Computed values

When Br6MnTl2Zn (I4) is calculated with r2SCAN+U+rVV10, the nearest neighbours (Zn–Br) is 2.47 Å, the nearest neighbours (Mn–Br) is 2.55 Å and the nearest neighbours (Tl–Br) is 3.37 Å. We ran DFT (r2SCAN) on AuNiSb4 (P2_1/c) and found that its nearest neighbours (Ni–Sb) is 2.55 Å and its nearest neighbours (Au–Sb) is 2.76 Å. When CaGe7N10 (Pc) is calculated with DFT (r2SCAN), the nearest neighbours (Ge–N) is 1.78 Å and the nearest neighbours (Ca–N) is 2.42 Å. We ran DFT (r2SCAN) on Sr6Pd3Ga (P21/m) and found that its nearest neighbours (Pd–Ga) is 2.60 Å, its nearest neighbours (Pd–Pd) is 2.86 Å and its nearest neighbours (Sr–Pd) is 2.99 Å. When zinc manganite (ZnMn2O4) (Fddd) is calculated with r2SCAN+U, the nearest neighbours (Mn–O) is 1.92 Å and the nearest neighbours (Zn–O) is 1.97 Å. When Br6Rb4Tl (P4/mnc) is calculated with r2SCAN+rVV10, the nearest neighbours (Tl–Br) is 2.85 Å and the nearest neighbours (Rb–Br) is 3.40 Å. We ran DFT (r2SCAN) on AsF5Zn (C2/c) and found that its nearest neighbours (As–F) is 1.77 Å and its nearest neighbours (Zn–F) is 1.91 Å. When Rb2NpCl6 (Fm-3m) is calculated with r2SCAN+U, the nearest neighbours (Np–Cl) is 2.60 Å and the nearest neighbours (Rb–Cl) is 3.70 Å. We ran DFT (r2SCAN) on Ga8IrPt2 (C2/m) and found that its nearest neighbours (Ir–Ga) is 2.50 Å, its nearest neighbours (Pt–Ga) is 2.53 Å and its nearest neighbours (Ga–Ga) is 2.54 Å. When Tb2GeTaN5 (Cmc21) is calculated with DFT (r2SCAN), the nearest neighbours (Ge–N) is 1.85 Å, the nearest neighbours (Ta–N) is 1.98 Å and the nearest neighbours (Tb–N) is 2.38 Å. When CrKP2S3Se4 (C2) is calculated with r2SCAN+rVV10, the nearest neighbours (P–S) is 2.02 Å, the nearest neighbours (P–Se) is 2.18 Å, the nearest neighbours (Cr–S) is 2.40 Å and the nearest neighbours (K–S) is 3.26 Å. We ran DFT (r2SCAN) on Ru3Ta2Ti (P4/mmm) and found that its nearest neighbours (Ti–Ru) is 2.66 Å and its nearest neighbours (Ta–Ru) is 2.73 Å.